- Au3Ga4La2Ni in P-4m2: DFT-r2SCAN unscreened intraband plasma energy 4.22 eV, unscreened plasma energy (minimum over polarisation directions) 2.63 eV, first (lowest) plasmon energy 13.07 eV, −ε1/ε2 at 633 nm 0.21, solar absorptance of an opaque sample 38 %, luminous transmittance of a 10 nm thick film 29 %